formula  symmetry  system  theory  remark  result  experimental value
LiAsSe2  R3m, #160  -  PET-OMAD-S (machine-learned potential)  without LO-TO splitting  top optical phonon 278 cm⁻¹  -
ScRbCs2F6  Fm-3m, #225  -  r²SCAN  -  volume 21 Å³ per atom  -
SnSrSSe  P4/mmm, #123  -  WC  -  volume 27 Å³ per atom  -
ordered AlAs0.75Sb0.25  R3m, #160  -  LDA  -  hole mass (harmonic mean over directions) 0.258 m_e; shear modulus (Hill average) 39.42 GPa; Young's modulus (Hill average) 99.20 GPa; elastic constant C11 127.7 GPa; elastic constant C12 41.69 GPa  -
scheelite-type yttrium vanadate  -  +1% uniaxial strain along [001]  PBE0  -  calculated band gap 5.2 eV  unstrained YVO4 (I41/amd): band gap = 3.8 eV
Ga6ZnIn  P4/mmm, #123  -  PET-OMat-S (machine-learned potential)  doubtful: the cell is unstable against strain in DFT  elastic constant C11 46.09 GPa; elastic constant C12 42.50 GPa; elastic constant C13 39.94 GPa; elastic constant C33 36.70 GPa; elastic constant C44 -0.14 GPa  -
Li2MgZnSb2  P-4m2  -  SOGGA  without LO-TO splitting  top optical phonon 353 cm⁻¹  -
Ge2S3  R-3m, #166  -  r2SCAN+rVV10  -  lowest optical phonon at the zone centre (negative if imaginary) 63.20 cm⁻¹  -
RhNiF6  R-3, #148  -  r²SCAN  -  largest spin moment on one atom 1.806 μB  -
Rb2TlInO4  P2/m  -  MACE-MPA-0 (machine-learned potential)  -  energy of formation -1.4 eV per atom  -
TiSb2Rh9  P-3m1, #164  on the lattice of TiV2Rh9  GGA-PBEsol  -  density of states within about 0.4 eV of the Fermi level 0.658 states/eV per atom  -
IrW2Ti  P4_2/mmc, #131  -  PET-OMat-S (machine-learned potential)  -  energy of formation -0.3 eV per atom  -